Calculated properties

1. glassy InGaZnO4, O atom (bonded to 1 In, 1 Ga and 2 Zn at 1.85 to 2.25 Å), melt-quench model no. 5, without defects: r2SCAN with semicore states (remark: such values missed their lab check; a learned potential made the glass) quadrupole coupling C_Q of ¹⁷O -2.49 MHz
2. amorphous In-Zn oxide (In:Zn = 1:5), O atom (bonded to 4 Zn; to 5 Zn without the defect; 3.43 Å from the defect) at an O vacancy holding one H (charge +1; as H on metal; the missing O was bonded to 4 Zn; nearest metals Zn at 1.9 Å, Zn at 2.0 Å, Zn at 2.0 Å, Zn at 2.8 Å and Zn at 3.1 Å): LAK on r2SCAN geometries (remark: such values missed their lab check; a learned potential made the glass; the sign means little, as η is near 1) quadrupole coupling C_Q of ¹⁷O -2.66 MHz
3. amorphous oxide with a metal composition of In:Ga:Zn = 10:1:1, O atom (bonded to 3 In and 1 Ga; 3.09 Å from the defect) at interstitial H (charge +1; as a hydroxyl; nearest metals In at 2.5 Å, In at 2.6 Å, Zn at 2.8 Å, In at 3.1 Å and Ga at 3.3 Å): r2SCAN (remark: such values missed their lab check; a learned potential made the glass; the sign means little, as η is near 1) quadrupole coupling C_Q of ¹⁷O 2.33 MHz, field-gradient asymmetry η 0.90
4. amorphous oxide with a metal composition of In:Ga:Zn = 1:3:2, O atom (bonded to 2 In and 1 Ga at 1.81 to 2.18 Å), melt-quench model no. 2, without defects: LAK on r2SCAN geometries (remark: such values missed their lab check; a learned potential made the glass) quadrupole coupling C_Q of ¹⁷O 3.44 MHz
5. amorphous indium-gallium oxide (3:1 In:Ga), O atom (bonded to 4 In at 2.07 to 2.30 Å), melt-quench model no. 1, without defects: LAK on r2SCAN geometries (remark: such values missed their lab check; a learned potential made the glass) quadrupole coupling C_Q of ¹⁷O 3.16 MHz
6. amorphous In-Ga-Zn oxide (In:Ga:Zn = 3:1:2), O atom (bonded to 1 In, 1 Ga and 2 Zn; 2.61 Å from the defect) at interstitial H (charge -1; as a hydroxyl; nearest metals Zn at 2.5 Å, Ga at 2.6 Å, Zn at 2.6 Å, Zn at 2.6 Å and In at 2.7 Å): HSE06 on r2SCAN geometries (remark: such values missed their lab check; a learned potential made the glass; it may ionize in a larger cell; metals trap two of the electrons, and in HSE06 such forms are almost never as stable as charge +1; includes a lasting rearrangement of the glass) quadrupole coupling C_Q of ¹⁷O 2.85 MHz
7. amorphous oxide with a metal composition of In:Ga:Zn = 2:1:1, O atom (bonded to 2 In, 1 Ga and 1 Zn; 3.38 Å from the defect) at interstitial H (charge -1; as a hydroxyl; nearest metals In at 2.5 Å, In at 2.7 Å, Zn at 2.8 Å, Zn at 2.8 Å and In at 2.9 Å): LAK on r2SCAN geometries (remark: such values missed their lab check; a learned potential made the glass; the structure isn't a minimum in HSE06; metals trap two of the electrons, and in HSE06 such forms are almost never as stable as charge +1; includes a lasting rearrangement of the glass) quadrupole coupling C_Q of ¹⁷O 1.62 MHz
8. amorphous indium-zinc oxide (1:2 In:Zn), O atom (bonded to 2 In and 2 Zn; 3.69 Å from the defect) at interstitial H (charge -1; as a hydroxyl; nearest metals Zn at 2.3 Å, Zn at 2.4 Å, Zn at 2.5 Å, In at 2.8 Å and Zn at 3.0 Å): HSE06 on r2SCAN geometries (remark: such values missed their lab check; a learned potential made the glass; metals trap two of the electrons, and in HSE06 such forms are almost never as stable as charge +1) quadrupole coupling C_Q of ¹⁷O -3.51 MHz